r2SCAN+rVV10 predicts that bis(ethylcyclopentadienyl)ruthenium adsorbed on a full inhibitor layer of aniline (bound by aniline → C6H6N* + ½ H2; 2.0 per nm²), less one molecule per cell, on Co (0001), bare (cell footprint 1.47 nm²) has a closest approach of the molecule's H to any surface Co atom of 2.41 angstrom, a vertical position of the precursor's Ru atom relative to the topmost non-hydrogen atom of the unperturbed layer, positive above of 2.3 angstrom and a total Bader charge of the adsorbed molecule of -0.11 e.